DD-PBE0 on HSE06 geometries gives the complex formed by a cadmium atom occupying a gallium lattice site and a phosphorus atom occupying a nitrogen lattice site in GaN (charge 0, spin 1/2, about Cs symmetry, nucleus: Ga with 4 N at 1.92 to 1.96 Å, 5.04 Å from the atom with the most spin, mean of 2 alike) (remark: rough, as it's sensitive to the k-mesh; the isotropic part lacks core polarization) a gallium-69 contact hyperfine constant of -10.5 MHz and a dipolar hyperfine coupling T(⁶⁹Ga) (A∥ = A_iso + 2T) of 1.86 MHz.